DFT results

compound & space group & functional & density [g/cm³] & mean distance to the nearest neighbour [Å] & lattice constant a [Å] & lattice constant c [Å] & mean distance from the Zn site to its 11 nearest neighbours [Å] \\
\hline
LiZn2 & P6/mmm & DFT (PBEsol) & 5.314 & 2.550 & 4.342 & 2.635 & 2.708 \\